Computed values

formula  symmetry  system  method  result
monoclinic Pt4Fe3Ti2  C2/m  -  GGA-PBEsol  minimum atomic pair distance r_min 2.626 angstrom
(110)-oriented tetragonal AgRhTi4 surface  P4/mmm  8.5 Å thick film  HSE06 hybrid DFT  average DOS within approximately ±0.2 eV of the Fermi level 0.657 states/eV per atom
cubic Ag3Pt  Pm-3m  Au atom occupying a Pt lattice site, on 1 of 8 sublattice sites  GGA-PBEsol  average DOS within approximately ±0.4 eV of the Fermi level 0.304 states/eV per atom
monoclinic TiLiP2O7  P2_1  As atom occupying a P lattice site (site 2 of 2), on 1 of 8 sublattice sites  PBEsol+DMFT  largest local d moment surviving at long times in the paramagnet 0.991 Bohr magnetons; largest instantaneous d-shell moment m_inst 1.356 Bohr magnetons